Crystal, Case, Theory, Remark, Result
single W adatom on Ru(0001) with Pb in a quarter of its top layer, -, RPBE, "not checked against measurements; the adatom is metastable, as it's lower once it enters or rearranges the surface; it may sink or react before it hops; the added element's arrangement is assumed", surface exchange barrier 1.627 eV
B_C with additional H in the near-interface region of SiO₂/4H-SiC(112̄0), 2.2 Å into the 4H-SiC from interface 1, r²SCAN, one site in one model; one charge is only metastable; the passivant doesn't stay bonded at the defect; includes a wider rearrangement of the stack; its depth differs with its charge; the same calculation in HSE06 missed its lab check, "ε(+2/+1) − E_VBM, 4H-SiC -0.36 eV; ε(+2/0) − E_VBM, 4H-SiC -0.16 eV"
amorphous Al₂O₃ film on amorphous InGaZnO₄, "added S atom (bonded to 1 O at 1.71 Å, 1 In at 2.43 Å, 1 Zn at 2.57 Å and 1 Ga at 2.65 Å; 0.7 Å into the amorphous InGaZnO4 from the interface) at an O vacancy with added S (charge +2; 0.7 Å into the amorphous InGaZnO4 from the interface) in a stack", PBEsol ΔSCF on HSE06 geometries, atoms' shifts narrowly missed their lab check; one small model of the interface; includes a wider rearrangement of the stack; atoms move off their sites, S 2p3/2 core-level binding energy referenced to the a-InGaZnO₄ VBM (calibrated against one experimental line) 162.32 eV
amorphous SiO₂ with a surface F coverage of 4.1 nm⁻², "etch step (*O)3SiF + COF2(g) → (*O)2SiF2 + *OCOF (COF2 breaking the Si-O back bond), attack on the 1.64 Å bond of the Si with pre-reaction bonds to F (1.56 Å) and O (1.61, 1.62, 1.64 Å), in a cell of 1.45 nm²", r2SCAN+rVV10, "one patch of a glass that a learned potential made; one site of one small amorphous model; the surface is metastable, as it has a lower form", length of the newly formed Si–F bond in the product 1.57 Å; length of the newly formed O–C bond in the product 1.32 Å